Simulation summary

substitutional W on a Si site at the C54 TiSi2(001)/bcc Ta(110) coincidence interface, most stable site, one solute atom per 1.18 nm², matched at 6:15 surface cells, rotated by 10.7°, Ta strained by 1.6% and 0.2%, with a the shortest axis and c the longest | r²SCAN (remark: an idealized interface, with no sites tried inside the Ta) | nearest Si neighbour distance from the W solute: 2.48 Å | nearest Ta neighbour distance from the W solute: 2.72 Å | nearest Ti neighbour distance from the W solute: 2.87 Å | Bader charge of the W solute: -0.28 e | Voronoi volume of the W solute: 15.5 Å^3